DFT results

Crystal & Space group & Case & Method & Remark & Formation energy [eV] \\
\hline
Au$_3$In$_4$ & I$\bar{4}$3d & neutral In monovacancy, Au-rich limit, 28-atom supercell & DFT (r2SCAN) & - & 0.37 \\
Mg$_4$CdZnSe$_6$ & P2/m & neutral Se monovacancy (site 2 of 4), vs. pure elements, 48 atoms/cell & DFT (PBEsol) & - & 2.29 \\
La2AuGe & P21/m & neutral Au-on-Ge antisite, 32-atom cell, from the pure elements & BEEF-vdW & doubtful: it includes the strain energy of another functional's geometry & 0.08 \\
BaMg$_2$Bi$_2$ & I4/mmm & neutral Ba monovacancy, vs. pure elements, 45 atoms/cell & hybrid DFT (HSE06) & doubtful: it includes the strain energy of another functional's geometry & 3.36 \\
Sr2Pt4Si3 & C2 & neutral Pt vacancy (4-fold site), 36-atom cell, from the pure elements & r2SCAN+SOC & doubtful: it includes the strain energy of another functional's geometry & 1.79 \\
Ag$_2$In$_2$SO$_3$ & Pm & neutral Ag monovacancy (next to 1 O and 1 S), vs. pure elements, 32 atoms/cell & DFT (PBEsol) & doubtful: a reported test of magnetic order or of stability may not show what is said of it & 0.22 \\
Mg$_9$LaRh$_3$ & P$\bar{1}$ & neutral Mg monovacancy (next to 1 La, 6 Mg and 3 Rh), vs. pure elements, 26 atoms/cell & hybrid DFT (HSE06) & doubtful: it includes the strain energy of another functional's geometry & 0.69 \\
YScN$_2$ & R$\bar{3}$m & neutral Y monovacancy, vs. pure elements, 28 atoms/cell & DFT-LDA & doubtful: it includes the strain energy of another functional's geometry & 9.22 \\